Task: estimate the EAM (force field) result for TiW in No. 65 (+2% biaxial strain in the (001) plane, other dimensions held).
Answer: elastic strain energy 18.39 meV/atom and mean in-plane stress σ∥ (positive = tensile) 8.514 GPa

Task: estimate the PW91 result for CaMn4O8 in No. 166 (-1% biaxial strain in the (0001) plane).
Answer: magnetization M 0.8 μ_B/atom

Task: estimate the r²SCAN+SOC result for Ga4Al2Sb2PN3 in No. 6 (remark: doubtful: it includes the strain energy of another functional's geometry).
Answer: formation energy -0.3 eV atom⁻¹

Task: estimate the DFT (PBE) result for InGa5N6 in No. 146 (-0.8% biaxial strain in the (11-20) plane).
Answer: reciprocal of the direction-averaged inverse hole effective mass 0.384 m0, elastic strain energy 1.698 meV/atom and mean in-plane stress σ∥ (positive = tensile) -2.642 GPa

Q: What does PET-OMat-S+D3(BJ) (machine-learned potential) give for ordered W0.5Mo0.5STe in No. 156 (+4.5% biaxial strain in the (0001) plane)?
A: The elastic strain energy is 53.96 meV/atom and the mean in-plane stress σ∥ (positive = tensile) is 8.566 GPa.

Q: What does r2SCAN meta-GGA give for Ge2Si3C3Sn2 in No. 160?
A: The near-Fermi-level density of states (DOS, window half-width ≈ 0.2 eV) is 0.157 states/eV per atom.

Task: estimate the DFT (PBEsol) result for ordered Cd0.25Hg0.25Zn0.5S in No. 156.
Answer: incompressibility 67 GPa

Q: What does MACE-MPA-0 (machine-learned potential) give for InAl5N5Sb in No. 156?
A: The elastic stiffness coefficient c44 is 24.08 GPa.

Q: What does rSCAN give for ZrSi (zirconium monosilicide) in No. 65?
A: The near-Fermi-level density of states (DOS, window half-width ≈ 0.2 eV) is 0.413 states/eV per atom.

Q: What does DFT (PBE) give for Pb3ZrTi2O9 in No. 6?
A: The formation energy is -2.5 eV atom⁻¹.

Task: estimate the rev-vdW-DF2 result for ordered MnSe0.5Te0.5 in No. 99.
Answer: formation energy -0.2 eV atom⁻¹

Q: What does DFT (PBEsol) give for Zr2N in No. 136?
A: The near-Fermi-level density of states (DOS, window half-width ≈ 0.2 eV) is 0.515 states/eV per atom.

Task: estimate the PW91 result for fcc metallic silver.
Answer: incompressibility 92 GPa
As measured, Ag (Fm-3m) has a bulk modulus of 103.6 GPa.

Task: estimate the PBE+D3(BJ) result for ordered SnSe1.25S0.75 in No. 8 (+1.5% uniaxial strain along [001]).
Answer: volume 25 Å³/atom

Task: estimate the GFN1-xTB (tight binding) result for ordered Ge0.375Si0.625 in No. 35 (+1.6% uniaxial strain along [010]).
Answer: volume 23 Å³/atom

Task: estimate the DFT (PBEsol) result for ordered EuGa0.5Al1.5 in No. 166 (-2.25% biaxial strain in the (0001) plane).
Answer: out-of-plane strain normal to (0001) 1.231 %

Q: What does DFT-LDA give for In3Ga2AlN6 in No. 8?
A: The reciprocal of the direction-averaged inverse hole effective mass is 0.267 m0.

Q: What does DFT (PBEsol) give for ordered In0.5Al0.5N in No. 187?
A: The computed min. direct gap is 1.306 eV.
Measurements on In0.5Al0.5N (alloy, wurtzite, P63mc) find an optical gap of 2.56 eV (film, sputtered on sapphire, degenerate n-type 10^20-10^21 cm-3, Burstein-Moss shifted).

Q: What does DFT (PBE) give for Ga3AsSb2 in No. 44 (+0.5% uniaxial strain along [010])?
A: The a-axis lattice constant is 4.294 Å, the cell length b is 12.93 Å, the lattice parameter c is 6.038 Å, the ρ is 5.228 g/cm³, the ⟨dNN⟩ is 2.566 Å and the minimum first-shell coordination distance d_min of Ga is 2.502 Å.

Task: estimate the SevenNet-l3i5 (machine-learned potential) result for ScBi2RuO6 in R3.
Answer: min. optical phonon freq. at Γ (imag. as negative) 75.45 cm^-1

Q: What does SevenNet-l3i5+D3(BJ) (machine-learned potential) give for ordered InTe0.25Se0.5S0.25 in No. 156 (-2.4% uniaxial strain along [1-100])?
A: The volume is 30 Å³/atom.

Q: What does vdW-DF give for ZrPdS4 in No. 10 (+2.4% biaxial strain in the (100) plane)?
A: The volume is 23 Å³/atom.

Task: estimate the PET-OMat-S (machine-learned potential) result for W5Mo2N7 in No. 187 (+1% uniaxial strain along [0001]).
Answer: volume 10 Å³/atom

Task: estimate the MACE-MPA-0 (machine-learned potential) result for La2ScAlO6 in No. 123.
Answer: formation energy -3.5 eV atom⁻¹

Q: What does DFT (PBEsol) give for o-hafnium(IV) oxide in No. 29 (+1% biaxial strain in the (001) plane)?
A: The min. optical phonon freq. at Γ (imag. as negative) is 120.3 cm^-1, the mean high-frequency relative permittivity is 5.074 and the long-wavelength refractive index n∞ averaged over polarisation directions is 2.252.
When unstrained HfO2 (phase not stated) is measured, the electronic permittivity is 4 (refractive index squared) and the refractive index is 1.95 (infrared).

Task: estimate the DFT (PBE) result for WMo2VS8 in No. 25.
Answer: near-Fermi-level density of states (DOS, window half-width ≈ 0.4 eV) 0.244 states/eV per atom

Q: What does SevenNet-0 (machine-learned potential) give for MoCo2Al in No. 123?
A: The shear modulus (VRH average) is 40.17 GPa, the VRH Young's modulus is 109.9 GPa, the elastic stiffness coefficient c11 is 173.6 GPa, the elastic stiffness coefficient c12 is 94.89 GPa, the elastic stiffness coefficient c13 is 130.7 GPa and the elastic stiffness coefficient c33 is 238.0 GPa.

Q: What does DFT-LDA give for Ge3C in P2/m (+2.4% biaxial strain in the (001) plane, other dimensions held)?
A: The computed E_gap is 0.0 eV.

Q: What does DFT (PBEsol) give for Ca2Pd2Ge in Fdd2 (+0.5% biaxial strain in the (100) plane)?
A: The volume is 21 Å³/atom.

Q: What does PBE+D3(BJ) give for Be4I5Br3 in P1 (at 1 GPa)?
A: The volume is 29 Å³/atom.

Task: estimate the DFT (PBEsol) result for SrCaFeNbO6 in No. 216 (remark: doubtful: the run may have ended in a false, metastable or unconverged electronic or spin state).
Answer: near-Fermi-level density of states (DOS, window half-width ≈ 0.2 eV) 0.405 states/eV per atom, spin polarisation near the Fermi level -16.17 % and max. atomic spin moment ms 2.867 Bohr magnetons

Q: What does MS2 give for B2Al2N3P in No. 25?
A: The near-Fermi-level density of states (DOS, window half-width ≈ 0.2 eV) is 0.163 states/eV per atom.